Computed values

crystal & symmetry & system & theory & remark & electron effective mass m* [m_e] \\
\hline
ordered Ge0.5Si2.5N4 & #6 & (001) in-plane biaxial strain of +1.5% & GLLB-SC & - & 0.42 \\
KLaO2 & R-3m & +1.2% biaxial strain in the (10-10) plane & LDA & doubtful & 0.78 \\
ordered Ba0.5Ca0.5TiO3 & #38 & (001) in-plane biaxial strain of -1% & PBE & - & 0.78 \\
vacancy-ordered double perovskite cesium hexabromopalladate(IV) & - & - & r²SCAN & - & 0.61 \\